Calculated properties

With HSE12, we obtain for CoPb [C2/m, no. 12] a calculated band gap of 0.00 eV.
With r2SCAN+rVV10, we obtain for Cr3MnSe8 [R-3m] (-1.5% biaxial strain in the (0001) plane) a calculated band gap of 0.00 eV.
With LDA, we obtain for Cd5Al2 [C2/c, no. 15] a calculated band gap of 0.00 eV.
With HSE12, we obtain for Ti5Nb4Al [P4/mmm, no. 123] (fixed Ti5W4Al cell) a calculated band gap of 0.00 eV.
Calculations on PdSiSe3 [C2/m] with vdW-DF2 yield a calculated band gap of 0.95 eV.
With HSE06, we obtain for PbAt2 [P6_3mc, no. 186] a calculated band gap of 2.15 eV.
Calculations on Y2ZnSnO6 [C2/m, no. 12] (at 7.5 GPa) with WC yield a calculated band gap of 2.84 eV.
With HSE06, we obtain for Pt2CuGa [P4/mmm] a calculated band gap of 0.00 eV.